Simulation summary

Ba3Zn2Bi4 (space group C2/m) by r²SCAN+rVV10 → mean Bader basin volume (Ba) 30.0 Å³, mean Bader basin volume (Zn) 20.7 Å³, mean Bader basin volume (Bi) 43.2 Å³
W2MoSe2S4 (space group P3m1, #156) by r²SCAN+rVV10 → mean Bader basin volume (W) 12.9 Å³, mean Bader basin volume (Mo) 13.3 Å³, mean Bader basin volume (Se) 24.3 Å³, mean Bader basin volume (S) 21.9 Å³
Na3Tl3PuI8 (space group R-3m, #166) by r²SCAN+U → mean Bader basin volume (Na) 10.7 Å³, mean Bader basin volume (Tl) 34.6 Å³, mean Bader basin volume (Pu) 26.5 Å³, mean Bader basin volume (I) 54.7 Å³
LaAg3Ga2 (space group Cmmm, #65) by r2SCAN → mean Bader basin volume (La) 23.2 Å³, mean Bader basin volume (Ag) 20.0 Å³, mean Bader basin volume (Ga) 18.7 Å³
Zr2Pd3Pt3 (space group Pmmm, #47) by r2SCAN → mean Bader basin volume (Zr) 11.9 Å³, mean Bader basin volume (Pd) 16.2 Å³, mean Bader basin volume (Pt) 18.8 Å³
Pt2Bi3Te (space group P-3m1, #164) by r²SCAN+rVV10 → mean Bader basin volume (Pt) 23.4 Å³, mean Bader basin volume (Bi) 27.8 Å³, mean Bader basin volume (Te) 28.4 Å³
FrBO2 (space group R-3c, #167) by r2SCAN → mean Bader basin volume (Fr) 39.7 Å³, mean Bader basin volume (B) 1.9 Å³, mean Bader basin volume (O) 18.9 Å³
Gd4N2Se2S (space group C2/m) by r2SCAN → mean Bader basin volume (Gd) 17.2 Å³, mean Bader basin volume (N) 18.1 Å³, mean Bader basin volume (Se) 37.0 Å³, mean Bader basin volume (S) 27.2 Å³
La2Ni3CuGa4 (space group P-4m2, #115) by r2SCAN → mean Bader basin volume (La) 21.2 Å³, mean Bader basin volume (Ni) 16.6 Å³, mean Bader basin volume (Cu) 15.6 Å³, mean Bader basin volume (Ga) 17.0 Å³
Ce4O3Cl4 (space group Pmm2, #25) by r²SCAN+U → mean Bader basin volume (Ce) 20.6 Å³, mean Bader basin volume (O) 12.7 Å³, mean Bader basin volume (Cl) 26.0 Å³
Ta4Nb5Pd2 (space group P-1, #2) by r2SCAN → mean Bader basin volume (Ta) 17.3 Å³, mean Bader basin volume (Nb) 16.6 Å³, mean Bader basin volume (Pd) 19.2 Å³
Nb2Se3 (space group P21/m, #11) by r²SCAN+rVV10 → mean Bader basin volume (Nb) 14.7 Å³, mean Bader basin volume (Se) 26.8 Å³
Mn2S3 (space group R-3) by r2SCAN → mean Bader basin volume (Mn) 9.9 Å³, mean Bader basin volume (S) 24.1 Å³
Cu13As2 (space group P-1, #2) by r2SCAN → mean Bader basin volume (Cu) 11.6 Å³, mean Bader basin volume (As) 16.6 Å³
PdCuZn2 (space group P4/mmm) by r2SCAN → mean Bader basin volume (Pd) 16.8 Å³, mean Bader basin volume (Cu) 12.5 Å³, mean Bader basin volume (Zn) 11.9 Å³
MgTaIrZn (space group F-43m, #216) by r2SCAN → mean Bader basin volume (Mg) 5.0 Å³, mean Bader basin volume (Ta) 15.1 Å³, mean Bader basin volume (Ir) 26.8 Å³, mean Bader basin volume (Zn) 15.2 Å³
PdTe5 (space group P2/m) by r²SCAN+rVV10 → mean Bader basin volume (Pd) 18.6 Å³, mean Bader basin volume (Te) 30.7 Å³
Ba2LaTeO6 (space group I4/m) by r2SCAN → mean Bader basin volume (Ba) 24.3 Å³, mean Bader basin volume (La) 17.7 Å³, mean Bader basin volume (Te) 11.2 Å³, mean Bader basin volume (O) 14.9 Å³
Hf6C3O2N (space group C2/m, #12) by r2SCAN → mean Bader basin volume (Hf) 11.5 Å³, mean Bader basin volume (C) 13.4 Å³, mean Bader basin volume (O) 11.9 Å³, mean Bader basin volume (N) 12.9 Å³
RhPd14Zn (space group Amm2, #38) by r2SCAN → mean Bader basin volume (Rh) 15.2 Å³, mean Bader basin volume (Pd) 15.1 Å³, mean Bader basin volume (Zn) 11.0 Å³
Rb2CuAuI6 (space group C2/m, #12) by r²SCAN+rVV10 → mean Bader basin volume (Rb) 31.0 Å³, mean Bader basin volume (Cu) 15.6 Å³, mean Bader basin volume (Au) 22.9 Å³, mean Bader basin volume (I) 46.8 Å³
Ba3Zr2S6 (space group R-3c, #167) by r²SCAN+rVV10 → mean Bader basin volume (Ba) 26.2 Å³, mean Bader basin volume (Zr) 14.0 Å³, mean Bader basin volume (S) 28.8 Å³
Ba12Ag6Al (space group Im-3) by r2SCAN → mean Bader basin volume (Ba) 38.8 Å³, mean Bader basin volume (Ag) 41.2 Å³, mean Bader basin volume (Al) 68.8 Å³
ZnCr2(SeO3)4 (space group Pc, #7) by r²SCAN+U → mean Bader basin volume (Zn) 10.6 Å³, mean Bader basin volume (Cr) 7.8 Å³, mean Bader basin volume (Se) 15.0 Å³, mean Bader basin volume (O) 14.3 Å³